Simulation summary

## WOCl4 on tetragonal WSi2(112), Si-terminated, precovered with N(CH3)2 (3.2 nm⁻²), A = 1.24 nm²
rev-vdW-DF2 results
shortest bond from adsorbate W to surface Si: 2.53 Å
shortest bond from adsorbate W to surface W: 3.38 Å
shortest bond from adsorbate Cl to surface Si: 2.22 Å
shortest bond from adsorbate O to surface Si: 1.78 Å
longest W-Cl bond length within the adsorbate: 2.72 Å
W-O bond length within the adsorbate: 1.82 Å